Computed values

According to RPBE, substitutional germanium in alpha-Fe has a local magnetic moment on the solute atom of -0.1 μ_B and a difference in total spin moment between the defective and perfect supercells, M(defect) − M(perfect) of -0.9 μ_B. According to RPBE, Co on Ni's site next to a vacancy of Ni in Ni [Fm-3m] (in the lowest form on its migration path) has a local magnetic moment on the solute atom of 1.8 μ_B and a difference in total spin moment between the defective and perfect supercells, M(defect) − M(perfect) of 0.5 μ_B.